Simulation summary

At the RPBE//r²SCAN+rVV10 level, the reaction Al* + 3 F* + 3 iPrOH(g) → Al vacancy + Al(OiPr)3(g) + 3 HF(g) at a top Al atom (originally bonded to 3 O and 3 F) on fluorinated α-Al2O3(0001) with 15.3×10¹⁴ F/cm² (in-plane supercell area: 1.37 nm2) (remark: r2SCAN+rVV10 missed its lab check on which materials etch) shows an overall reaction energy per atom removed of 4.20 eV.
At the HSE06-D3(BJ)//r²SCAN+rVV10 level, the etch reaction ZrO2(s) + 4 CF3COOH(g) → Zr(CF3COO)4(g) + 2 H2O(g) of bulk crystalline ZrO2 (P21/c) (remark: only r2SCAN+rVV10 has a lab check's verdict) shows an overall reaction energy per atom removed of 1.06 eV.
According to rev-vdW-DF2//r²SCAN+rVV10, the reaction Sc* + 3 F* + HNMe2(g) → Sc vacancy + ScF2(NMe2)(g) + HF(g) at a top Sc atom (originally bonded to 6 F) on ScF3(100) (6-fold coordinated site) (in-plane supercell area: 1.62 nm2) (remark: r2SCAN+rVV10 missed its lab check on which materials etch; includes a rearrangement of the surface; the vacancy's form may be peculiar to r2SCAN+rVV10) has an overall reaction energy per atom removed of 5.50 eV.
According to HSE06-D3(BJ)//r²SCAN+rVV10, the reaction Y* + 3 F* + Sn(acac)2(g) → YF2(acac)(g) + SnF(acac)(g) at the added Y atom (originally bonded to 6 F) on YF3(010) slab with one more YF3 unit (in-plane supercell area: 1.66 nm2) (remark: r2SCAN+rVV10 missed its lab check on which materials etch) has an overall reaction energy per atom removed of 2.24 eV.
According to ωB97M-V//r²SCAN+rVV10, the etch reaction ZrF4(s) + NMe3(g) → ZrF4(NMe3)(g) of bulk ZrF4 (C2/c) (remark: only r2SCAN+rVV10 has a lab check's verdict) has an overall reaction energy per atom removed of 1.40 eV.
At the r²SCAN+rVV10 level, the reaction Ga* + 3 F* + SiH4(g) → Ga vacancy + GaHF2(g) + SiH3F(g) at a top Ga atom (originally bonded to 5 F) on GaF3(01-12) surface at its five-coordinated site (in-plane supercell area: 2.01 nm2) (remark: this method missed its lab check on which materials etch) shows an overall reaction energy per atom removed of 3.92 eV.
At the r²SCAN+rVV10 level, the reaction Sn* + 4 F* + 4 CF3COOH(g) → Sn vacancy + Sn(CF3COO)4(g) + 4 HF(g) at a top Sn atom (originally bonded to 6 F) on (001) SnF4 surface (in-plane supercell area: 1.65 nm2) (remark: this method missed its lab check on which materials etch) shows an overall reaction energy per atom removed of 4.22 eV.
At the RPBE//r²SCAN+rVV10 level, the reaction Sr* + 2 F* + 2 CH3OH(g) → Sr vacancy + Sr(OCH3)2(g) + 2 HF(g) at a top Sr atom (originally bonded to 7 F) on SrF2(111) (1.29 nm² cell) (remark: r2SCAN+rVV10 missed its lab check on which materials etch) shows an overall reaction energy per atom removed of 6.51 eV.
At the RPBE//r²SCAN+rVV10 level, the etch reaction CuCl2(s) + 2 CNCH3(g) → CuCl2(CNCH3)2(g) of bulk crystalline CuCl2 (C2/m) (remark: only r2SCAN+rVV10 has a lab check's verdict) shows an overall reaction energy per atom removed of -0.94 eV.
According to r²SCAN+rVV10, the reaction Al* + 3 F* + 2 HBr(g) → Al vacancy + AlFBr2(g) + 2 HF(g) at a top Al atom (originally bonded to 6 F) on α-AlF3(01-12), six-coordinated site (in-plane supercell area: 1.92 nm2) (remark: this method missed its lab check on which materials etch) has an overall reaction energy per atom removed of 6.20 eV.
At the RPBE//r²SCAN+rVV10 level, the etch reaction MnCl2(s) + 2 THF(g) → MnCl2(THF)2(g) of bulk crystalline MnCl2 (R-3m) (remark: only r2SCAN+rVV10 has a lab check's verdict) shows an overall reaction energy per atom removed of -0.03 eV.
At the RPBE//r²SCAN+rVV10 level, the reaction Zr* + 4 F* + 4 Htfac(g) → Zr vacancy + Zr(tfac)4(g) + 4 HF(g) (tfac = trifluoroacetylacetonate) at a top Zr atom (originally bonded to 6 F) on β-ZrF4(100) surface (in-plane supercell area: 1.54 nm2) (remark: r2SCAN+rVV10 missed its lab check on which materials etch) shows an overall reaction energy per atom removed of 2.39 eV.
At the HSE06-D3(BJ)//r²SCAN+rVV10 level, the etch reaction CdF2(s) + 2 H2(g) → CdH2(g) + 2 HF(g) of bulk CdF2 (Fm-3m) (remark: only r2SCAN+rVV10 has a lab check's verdict) shows an overall reaction energy per atom removed of 3.09 eV.
According to r²SCAN+rVV10, the reaction Ni* + 2 Cl* + HBr(g) → NiClBr(g) + HCl(g) at the added Ni atom (originally bonded to 4 Cl) on NiCl2(10-14) slab with one more NiCl2 unit (in-plane supercell area: 1.44 nm2) (remark: this method missed its lab check on which materials etch) has an overall reaction energy per atom removed of 1.32 eV.
At the ωB97M-V//r²SCAN+rVV10 level, the etch reaction 1/2 Y2O3(s) + 3 Htfac(g) → Y(tfac)3(g) + 1.5 H2O(g) (tfac = trifluoroacetylacetonate) of bulk Y2O3 (Ia-3) (remark: only r2SCAN+rVV10 has a lab check's verdict) shows an overall reaction energy per atom removed of -0.59 eV.
At the HSE06-D3(BJ)//r²SCAN+rVV10 level, the etch reaction BaF2(s) + 2 H2(g) → BaH2(g) + 2 HF(g) of bulk crystalline BaF2 (Fm-3m) (remark: only r2SCAN+rVV10 has a lab check's verdict) shows an overall reaction energy per atom removed of 8.55 eV.
According to r²SCAN+rVV10, the etch reaction 1/2 Sc2O3(s) + 3 H(Me2amd)(g) → Sc(Me2amd)3(g) + 1.5 H2O(g) (Me2amd = N,N'-dimethylacetamidinate) of bulk crystalline Sc2O3 (Ia-3) has an overall reaction energy per atom removed of 2.23 eV.
According to HSE06-D3(BJ)//r²SCAN+rVV10, the reaction Hf* + 4 Cl* + CH3COOH(g) → Hf vacancy + HfCl3(CH3COO)(g) + HCl(g) at a top Hf atom (originally bonded to 4 O and 3 Cl) on chlorinated monoclinic HfO2(-111), with 9.2 Cl per nm² (1.31 nm² cell) (remark: r2SCAN+rVV10 missed its lab check on which materials etch; includes the strain of a crowded layer; may include a rearrangement of the surface) has an overall reaction energy per atom removed of 1.90 eV.
At the HSE06-D3(BJ)//r²SCAN+rVV10 level, the etch reaction InF3(s) + 2 NMe3(g) → InF3(NMe3)2(g) of bulk crystalline InF3 (R-3c) (remark: only r2SCAN+rVV10 has a lab check's verdict) shows an overall reaction energy per atom removed of 0.41 eV.
At the HSE06-D3(BJ)//r²SCAN+rVV10 level, the reaction Hf* + 4 F* + HNMe2(g) → Hf vacancy + HfF3(NMe2)(g) + HF(g) at a top Hf atom (originally bonded to 6 F) on (-111) HfF4 surface (in-plane supercell area: 1.78 nm2) (remark: r2SCAN+rVV10 missed its lab check on which materials etch) shows an overall reaction energy per atom removed of 3.83 eV.
At the r²SCAN+rVV10 level, the reaction Ti* + 4 F* + H2(g) → Ti vacancy + TiHF3(g) + HF(g) at a top Ti atom (originally bonded to 4 O and 2 F) on (101) facet of anatase TiO2, fluorinated with 10.3 F per nm² (in-plane supercell area: 1.16 nm2) (remark: this method missed its lab check on which materials etch) shows an overall reaction energy per atom removed of 5.66 eV.
At the HSE06-D3(BJ)//r²SCAN+rVV10 level, the reaction La* + 3 Cl* + CH3SH(g) → La vacancy + LaCl2(SCH3)(g) + HCl(g) at a top La atom (originally bonded to 8 Cl) on LaCl3(10-10) (1.96 nm² cell) (remark: r2SCAN+rVV10 missed its lab check on which materials etch) shows an overall reaction energy per atom removed of 5.94 eV.
According to RPBE//r²SCAN+rVV10, the reaction Pb* + 2 F* + 2 HI(g) → Pb vacancy + PbI2(g) + 2 HF(g) at a top Pb atom (originally bonded to 7 F) on β-PbF2(111) (1.35 nm² cell) (remark: r2SCAN+rVV10 missed its lab check on which materials etch; may include a rearrangement of the surface; the vacancy's form may be peculiar to r2SCAN+rVV10) has an overall reaction energy per atom removed of 1.64 eV.